First-principles data

Formula  Space group  Case  Method  Remark  Isotropic ¹⁷⁷Hf hyperfine coupling a [MHz]  Axial ¹⁷⁷Hf hyperfine coupling b (A∥ = a + 2b) [MHz]
monoclinic HfO2  P21/c  interstitial Hf, charge -1, spin 1/2, about C1 symmetry, nucleus: Hf with 7 O at 2.03 to 2.27 Å, 5.09 Å from the atom with the most spin  PBEsol on HSE06 geometries  hardly checked against measurements for such a metal; the orbital term is left out, and may be large; the isotropic part lacks core polarization  10.5  -0.36
hafnon (HfSiO₄)  -  O vacancy (V_O), charge -1, spin 1/2, about Cs symmetry, nucleus: Hf with 7 O at 2.11 to 2.26 Å, 3.36 Å from the atom with the most spin  r2SCAN on HSE06 geometries  hardly checked against measurements for such a metal; this charge is never the stable one; the orbital term is left out, and may be large; the isotropic part lacks core polarization  72.4  8.02
ordered Hf₀.₅Zr₀.₅O₂  Pc  Al-on-Zr substitution (Al_Zr), polar orthorhombic phase, Hf and Zr in alternate (001) planes, charge +1, spin 1, about C1 symmetry, nucleus: Hf with 7 O at 2.09 to 2.21 Å, 2.17 Å from the atom with the most spin  HSE  a lower, rearranged state exists; the isotropic part lacks core polarization  -10.1  -0.42